First-principles data

fluorinated (0001)-oriented alpha-phase Al2O3, fluorine areal density 10.2×10¹⁴ cm⁻², reaction Al(CH3)* + 2 F* → Al vacancy + AlF2(CH3)(g) at a top Al atom (originally bonded to 3 F and 3 O), rebuilt surface geometry, in-plane cell area 1.37 nm²
functional: r2SCAN+rVV10
remark: not checked against measurements; a state may be metastable; the surface has many rebuilt forms, and lower ones may exist
energy required for desorption of the etch product: 4.52 eV

gaseous InCl3(NMe3), name: trichloro(trimethylamine)indium
functional: G0W0@ωB97X-D3(BJ)//ωB97X-D3(BJ)
binding energy of occupied level 1 counted down from the HOMO, degenerate levels counted once: 11.1 eV

amorphous InGaZnO4 with 6.9 OH per nm², reaction O-InEt2* + H2O → O-InEt(OH)* + C2H6 (co-reactant's ligand exchange; following O-H* + InEt3 → O-InEt2* + C2H6; the grafted In is bonded to two O of the surface), 1.16 nm² cell
functional: r2SCAN+rVV10
remark: one patch of a glass that a learned potential made
change in zero-point energy upon adsorption, before any reaction: 0.10 eV

diamond cubic Si (space group Fd-3m), As on Si's site next to Se on Si's site, in its lowest form at each charge
functional: HSE06
lowest of the three principal elastic dipole components, charge +1, Fermi level pinned to the VBM (positive = lattice dilation): 0.9 eV
middle of the three eigenvalues of the elastic dipole P, charge state q = +1, Fermi level pinned at the VBM, P > 0 for expansion: 0.9 eV
maximum eigenvalue of the elastic dipole tensor P_ij for q = +1 and E_F = E_VBM (positive = expansive): 13.8 eV

otherwise clean Si0.5Ge0.5(001)-2×1 with its in-plane lattice constant fixed to that of Si (strain −2.0%), reaction CH2* → CH* + H* (decomposition of an adsorbed fragment; the group's H moves to a surface Ge atom that is bonded to its site) bridging neighbouring atoms of two dimers in one row (Si and Si), 2.36 nm² simulation cell
functional: rev-vdW-DF2//r2SCAN+rVV10
remark: r2SCAN+rVV10 missed its lab check on barriers; a state with two lone dangling bonds may have a lower, spin-polarized form; may include a dimer's change of tilt; one random arrangement of the alloy; other bonds change too; the path was followed in a higher electronic state
activation energy for the back reaction: 0.96 eV

Ga3≡As• dangling bond near the HfO2/GaAs(110) interface, 1.2 Å into the GaAs from interface 2, the lower (110) face of GaAs against HfO2, total charge +1, reaction: As-H → bare As + H in a nearby bond
functional: r²SCAN
remark: one path at one site in one model; the bonds that change differ from those named; a carrier stays in the bands, so the reacting atoms have another charge; not checked against measurements
forward reaction barrier: 1.37 eV
barrier height for the reverse reaction: 1.38 eV
energy change of the reaction (products minus reactants): -0.01 eV

NiCl2(10-14) surface with one added formula unit of NiCl2, reaction NiI2* → NiI2(g) at the added Ni atom (originally bonded to 4 Cl), in-plane supercell area: 1.44 nm2
functional: RPBE//r2SCAN+rVV10
remark: not checked against measurements; a lower magnetic state may exist
energy required for desorption of the etch product: 0.08 eV

oxidation of the Si–H bond in the silicon cluster model Si(SiH3)3–H by HO2⁻ in aqueous solution, microsolvated by 4 additional H2O, c(etchant) = 1 mol/L, oxidation in multiple steps
functional: LC-ωPBE-D3(BJ)/SMD//B3LYP-D4
remark: this method missed its lab check
ΔG(separated reactants → reactant complex) at 25 °C: 31.8 kJ/mol
activation free energy from the separated reactants to the first transition state (Si–O bond formation) at 25 °C: 43.7 kJ/mol
free energy of the adduct intermediate relative to the isolated reactants at 25 °C: 34.2 kJ/mol
free energy of the second transition state (formation of the H-O bond with cleavage of the Si-H and O-O bonds) with respect to the isolated reactants at 25 °C: 122.8 kJ/mol
relative Gibbs energy of the post-reaction complex (25 °C, separated reactants as zero): -402.7 kJ/mol

tetragonal strontium titanate, substitutional Pd impurity at the Ti site (Pd_Ti), charge -1, spin 1/2, about C1 symmetry, nucleus: O with 1 Ti at 1.94 Å, 1 Pd at 1.99 Å and 4 Sr at 2.62 to 2.89 Å, 1.99 Å from the atom with the most spin
functional: DD-PBE0 on HSE06 geometries
remark: some of the distortion may be the host's own
a_iso(¹⁷O): -15.6 MHz
A_dip(¹⁷O) (A∥ = A_iso + 2A_dip): -2.64 MHz
¹⁷O quadrupole coupling constant: -6.04 MHz
Voronoi atomic spin population ρ: 0.012 electrons

β-Si3N4(0001) with 6.0 F and 6.0 NH per nm², ligand transfer F* + AlCl3 → Cl* + AlFCl2, which hands Cl to a top Si atom (originally bonded to 3 N and 1 F), 1.50 nm² cell
functional: r2SCAN+rVV10
ZPE correction to E_ads before reaction: 0.02 eV
ΔZPE of reaction (separated reactants → separated products): -0.01 eV

the gas-phase abstraction MoO2F2 + SiCl3 → MoO2F + SiCl3F
functional: transition-state theory with Eckart tunneling on r2SCAN-D4//ωB97X-D3(BJ)
remark: not checked against measurements; overstated, as the saddle lies below the reactants
log10 of the high-pressure-limit rate constant (cm³ molecule⁻¹ s⁻¹) at 100 °C: -16.0
log10 of the high-pressure-limit rate constant (cm³ molecule⁻¹ s⁻¹) at 200 °C: -15.8
log10 of the high-pressure-limit rate constant (cm³ molecule⁻¹ s⁻¹) at 300 °C: -15.7
log10 of the high-pressure-limit rate constant (cm³ molecule⁻¹ s⁻¹) at 400 °C: -15.6

cubic yttrium oxide (space group Ia-3, #206), H–N complex (H_i–N_O), defect charge -1, electron spin 1/2, point symmetry ~C1
functional: r2SCAN on HSE06 geometries
remark: this charge is never the stable one
spin population summed over all H atoms: 0.00 electrons
spin population summed over all N atoms: 0.01 electrons
spin population summed over all O atoms: 0.38 electrons
spin population summed over all Y atoms: 0.61 electrons

Al(C2H5)I2 on the Al/Cu-terminated η2-CuAl(001) surface, with a the longest and b the shortest cell axis
functional: RPBE//rev-vdW-DF2
remark: the same calculation in rev-vdW-DF2 missed its lab check on binding energies
ΔG_ads (harmonic approximation, 200 °C, 10 Pa): 0.13 eV
ΔG_ads (harmonic approximation, 300 °C, 10 Pa): 0.41 eV
ΔG_ads (harmonic approximation, 400 °C, 10 Pa): 0.68 eV

Mo–(CH3)3CN bond scission step Mo((CH3)3CN)2(N(CH3)2)2* → Mo((CH3)3CN)(N(CH3)2)2* + (CH3)3CN* on an Mo(110) surface carrying 14.3 Al atoms nm⁻², periodic surface cell of 1.75 square nanometres
functional: RPBE//rev-vdW-DF2
remark: the saddle has no imaginary mode on a rigid slab
saddle-point energy with respect to the gaseous reactant: 1.80 eV
ΔE_a,app (covered − clean), with gas-phase reference states: 2.02 eV

surface dissociation step H2(ad) → 2 H(ad) on iridium(111) with a pre-existing iodine coverage of 5.8 atoms per nm², periodic surface cell of 1.03 square nanometres
functional: harmonic transition-state theory on r2SCAN+rVV10//rev-vdW-DF2
remark: the same calculation in rev-vdW-DF2 missed its lab check on clean surfaces' barriers; an adsorbed state may be short-lived; only a state on top of the layer, and a chemisorbed one may have been missed; no saddle, as the path falls straight to the products
log₁₀ of the forward rate constant k_f (s⁻¹) at 200 °C: 13.0
log₁₀ of the forward rate constant k_f (s⁻¹) at 300 °C: 12.8
log₁₀ of the forward rate constant k_f (s⁻¹) at 400 °C: 12.4

reactant complex of the gas-phase protolysis RuOF4 + HN(CH3)2 → RuO(N(CH3)2)F3 + HF, spin singlet
functional: PBE0-D3(BJ)//ωB97X-D3(BJ)
remark: not checked against measurements
ΔH_298 with respect to the isolated reactants: -120.3 kJ/mol

clean Ni(111) single-crystal surface, ordered monolayer of the phosphonic acid C11H23O3P (R-PO(OH)2 → RPO3H* + ½ H2, R = undec-10-enyl), 1-molecule cell, 4.81 molecules/nm²
functional: rev-vdW-DF2
gauche defect count of the molecular tails: 0 per cell
mean number of adsorbate–substrate bonds: 2 per molecule
mean bond length between adsorbate O and surface Ni: 1.97 Å

unpassivated InAs(110) surface, etch step *InCl2 + Cl2(g) → *InCl2-Cl + Cl (on 1 As) (Cl2 splitting its Cl-Cl bond; once the site has reacted with 2 Cl2), in-plane supercell area: 1.57 nm2
functional: HSE06-D3(BJ)//r2SCAN+rVV10
remark: not checked against measurements; a higher saddle may lie on the way; a lower path may exist; the saddle covers only a later part of the step; the saddle may be that of another motion
intrinsic activation energy (relative to the adsorbed reactant): 0.28 eV
transition-state energy vs. reactants at infinite separation: -0.19 eV

GeSe2 in the amorphous state, reaction Se-Se + H2S → Se-SH + H-Se of one molecule with one Se-Se bond, at one 2.35 Å bond picked as typical, with the attacked Se bonded to 1 Se and 1 Ge, and the leaving Se to 1 Se and 1 Ge at an angle of 94° to the bond, with the molecule beside it, before it reacts
functional: r2SCAN+rVV10
remark: a learned potential made the glass
Bader effective charge of the Se being attacked: -0.22 e
partial charge (Bader) on the leaving Se: -0.20 e
net Bader charge on the reacting molecule's S: 0.00 e
q_Bader(transferred H): -0.01 e

low-cristobalite SiO2(101) (single-silanol coverage: 4.9 nm⁻²), band of the Si-O stretch of O bonded to Hf and Si (mixed with the Hf-O stretch of O bonded to Hf and Si; one mode per cell) at the reacting site after the step O-Hf(C5H5)(NMe2)2* → O-HfH(C5H5)(NMe2)* + MeN=CH2 (earlier: HfCp(NMe2)3 binds at O-H and loses NMe2 as HNMe2), slab model with a cell area of 1.6 nm²
functional: PBEsol
remark: such values missed their lab check in r2SCAN+rVV10; the product may have lower forms
harmonic frequency ω: 1025 1/cm

AlP (space group F-43m), (100) surface, 19.2 Å slab, with a stepped cut in a cell of 5.47 × 5.47 Å, for the Al atom 1.46 Å below the outermost atom
functional: r²SCAN
remark: may depend on the slab's thickness
q_Bader: 2.09 e
shortest aluminum-phosphorus distance: 2.381 Å

shorted metal/ferroelectric/metal capacitor with a tetragonal BaTiO3 (001) film (space group P4mm) between a SrO-ended SrRuO3(001) bottom contact and an Ag(001) top contact, 17 cation planes thick, ending in TiO2, cubic perovskite SrRuO3 and fcc Ag strained to fit the film, abrupt single-domain model, polarized away from the top interface, reached by spontaneous reversal from the opposite polarity, at the interface that the polarization points toward
functional: r2SCAN+rVV10
remark: not checked against measurements
number of contacts per unit area between film Ti and electrode O atoms: 6.4 per nm²
closest Ti(film)···O(electrode) contact: 1.81 Å
interatomic distance averaged over Ti(film)···O(electrode) contacts: 1.81 Å
number of contacts per unit area between film O and electrode Sr atoms: 25.4 per nm²
closest O(film)···Sr(electrode) contact: 2.85 Å
interatomic distance averaged over O(film)···Sr(electrode) contacts: 2.85 Å

all-amorphous ZrO2-on-SiO2 stack, O atom (bonded to 3 Zr at 1.96 to 2.18 Å; 3.3 Å from the defect's centre; 1.6 Å into the amorphous ZrO2 from the interface) at an O vacancy (charge +2; 2.8 Å into the amorphous ZrO2 from the interface) in a stack
functional: PBEsol ΔSCF on HSE06 geometries
remark: atoms' shifts narrowly missed their lab check; one small model of the interface; includes a wider rearrangement of the stack; atoms move off their sites
O 1s core-electron binding energy shift (ΔCEBE), zeroed at the interior average of the amorphous ZrO2 film without the defect: 0.51 eV
initial-state component of the O 1s binding-energy shift, referenced to the average peak position inside the pristine a-ZrO2: 0.37 eV
final-state contribution to the O 1s core-level shift relative to the mean line inside defect-free amorphous ZrO2: 0.14 eV

Ga-Zn-O in the amorphous phase (Ga:Zn at. ratio 2:1), O atom (neighbours Ga at 1.83 Å (which has 4 O), Ga at 1.85 Å (4 O), Zn at 1.97 Å (4 O); 3.06 Å from the defect) at an O vacancy (charge +2; the missing O was bonded to 3 Ga; nearest metals Ga at 2.7 Å, Ga at 2.7 Å, Ga at 3.3 Å, Zn at 3.3 Å and Ga at 3.3 Å), 1 eV smearing, energy calibration from the experimental ZnO peak position
functional: r2SCAN with a full core hole
remark: not checked against measurements; a learned potential made the glass
oxygen K-edge photoabsorption cross section at peak 1 of 4: 1.17 Mb
oxygen K-edge photoabsorption cross section at peak 2 of 4: 0.41 Mb
maximum cross-section of the 3rd of 4 peaks in the O K-edge absorption spectrum: 0.42 Mb
O K-edge XAS peak cross-section (peak 4 of 4): 0.42 Mb